| Compound | Case | Functional | Remark | Segregation energy from a substitutional site in bulk Ru (negative if bound) [eV] |
|---|---|---|---|---|
| Ta at the (10-12)[1-210] symmetric tilt grain boundary of hcp Ru | substituting for Ru 3.4 Å from the boundary plane, one solute atom per 0.69 nm² | r2SCAN | this method missed its lab check | -0.14 |